At the DFT (r2SCAN) level, neutral antisite Ga on the In sublattice (site 2 of 3) in As<sub>5</sub>Ga<sub>2</sub>In<sub>3</sub> in No. 8 (30-atom supercell, referenced to the pure elements) shows a defect formation enthalpy ΔH<sub>f</sub> of -0.16 eV.

According to PET-OMat-S+D3(BJ) (machine-learned potential), HfS<sub>4</sub>Si<sub>4</sub>Zr<sub>3</sub> in No. 107 has a bulk modulus of 132 GPa.

According to DFT-PBEsol, a (0001)-oriented film of CrSn<sub>2</sub> (≈7 Å thick, Cr → W substitution at the outermost Cr sites) has a ⟨d<sub>NN</sub>⟩ of 2.805 Å, a geometric thickness (center to center of the outermost atoms) of 5.300 Å and a distance from a substituted site to the nearest host atom in the film of 2.664 Å.

At the DFT-PBEsol level, the (110) face of chalcopyrite AgAlSe<sub>2</sub> (film 4.2 angstroms in thickness) shows a CBM depth below vacuum of 3.60 eV.